crystal; space group; case; method; remark; result
wurtz-stannite copper zinc silicon sulfide; -; Pb_Cu, sublattice concentration 1/8; PBEsol; doubtful; "total spin magnetic moment of the cell 0.226 μ_B; maximum site-projected spin moment 0.030 μ_B"
Li₂TlAsSeS₃; Cm, No. 8; -; HSE06; -; conduction-band effective mass 0.81 m_e
HfTaSe₂Te₂; P2/m, No. 10; atomically thin sheet, N = 3 layers; rVV10; -; workfunction 4.72 eV
(100)-oriented ZrTiZnGa surface; I4̄m2, No. 119; t_film = 6.2 Å; vdW-DF2; -; average DOS within approximately ±0.2 eV of the Fermi level 1.198 states/eV per atom
Cu₂ZnI₄; P4̄2m, No. 111; Ga_Zn, sublattice concentration 1/4; HSE06; -; "lattice constant a 6.152 angstrom; c lattice constant 6.045 angstrom; average nearest-neighbor distance at the 4-coordinate dopant site 2.826 angstrom; lattice volume change on a per-atom basis 1.620 %"
(112̄0)-oriented Hf₃ZrBi₂As₂ surface; P3m1, No. 156; t_film = 5.9 Å; HSE06; doubtful: it includes the strain energy of another functional's geometry; E_surf 1.36 J/m²
InGa₅P₄As₂; Cm, No. 8; Cd_Ga (site 4 of 5), sublattice concentration 1/15; r2SCAN; -; energy of substitution 1.35 eV
Ti₂WTa₂C₅; R3m, No. 160; neutral Cᵢ, 40-atom supercell, elemental reference states; PBEsol; -; ΔEf 5.01 eV